Computed values

4H-SiC (space group P6₃mc, no. 186), substitutional Pb on the Si site (site 1 of 2), substituted fraction x = 1/36; r²SCAN; unit-cell edge length a 3.095 Å; c-axis lattice parameter 10.14 Å; average nearest-neighbor distance at the 4-coordinate dopant site 2.148 Å; lattice volume change on a per-atom basis 1.726 %